Calculated properties

We ran r2SCAN on HSE06 geometries on Cu substituting for Al (CuAl) in α-Al2O3 (charge 0, spin 1, about C3 symmetry, nucleus: Al with 6 O at 1.84 to 1.98 Å, 3.24 Å from the atom with the most spin, mean of 3 alike) (remark: the isotropic part lacks core polarization) and found that its a_iso(²⁷Al) is -1.80 MHz and its b(²⁷Al) = (A_∥ − A_iso)/2 is 0.46 MHz.
We ran r2SCAN on HSE06 geometries on the vacancy-B pair (VAl–BAl) in AlN (charge -2, spin 1/2, about C1 symmetry, nucleus: Al with 4 N at 1.88 to 1.94 Å, 1.94 Å from the atom with the most spin) (remark: the isotropic part lacks core polarization) and found that its a_iso(²⁷Al) is -29.5 MHz and its b(²⁷Al) = (A_∥ − A_iso)/2 is 0.61 MHz.